Computed values

K₂La₂Zr₃SnO₁₂ (I4mm, no. 107) by PBE0+D3(BJ)-ATM (remark: doubtful: it includes the strain energy of another functional's geometry) => energy of mixing from KLaSn2O6 and KLaZr2O6 in the P4/mmm structure -8.987 meV/atom
K₂La₂ZrSn₃O₁₂ (I4mm, no. 107) by PBE0+D3(BJ)-ATM (remark: doubtful: it includes the strain energy of another functional's geometry) => energy of mixing from KLaSn2O6 and KLaZr2O6 in the P4/mmm structure -11.23 meV/atom